Computed values

GGA-PBEsol run on LiCuInAlTe4 in I-4, +2% [110] uniaxial strain (remark: doubtful) finished: static k value = 11.3
r2SCAN+D3(BJ)-ATM run on disodium tellurate (Na2TeO4) in I-42m finished: static k value = 4.2
r2SCAN+D3(BJ) run on Cs2GeF2Cl4 in I4/mmm, external pressure of 3 GPa finished: static k value = 5.0
r²SCAN run on RbKBaSrBr6 in R3 finished: static k value = 5.6
GGA-PBEsol run on Zn2GeSeS3 in Cm finished: static k value = 9.5
r²SCAN run on Pb2HfTiO6 in R3, cell parameters taken from Pb2HfZrO6 finished: static k value = 22.4
r²SCAN run on orthorhombic barium germanate finished: static k value = 11.1
GGA-PBEsol run on KLiO in Cmce, +0.75% [100]/[010] shear strain finished: static k value = 10.5
GGA-PBEsol run on BeCd3Te3Se in R3m (remark: doubtful) finished: static k value = 11.4
GGA-PBEsol run on LiScC in F-43m (remark: doubtful) finished: static k value = 18.7
GGA-PBEsol run on BeCd3Se4 in P-43m (remark: doubtful) finished: static k value = 10.6
r²SCAN run on NaLiCdI4 in P2/m finished: static k value = 9.8